DFT results

According to PBEsol, B3 aluminum phosphide has an average volume per atom of 20.5 Å³/atom.
At the PBEsol level, Cr2RhCo (space group Fm-3m) shows an average volume per atom of 12.2 Å³/atom.